Simulation summary

- Al2PAs (P-4m2): rev-vdW-DF2 volume 22.0 Å^3/atom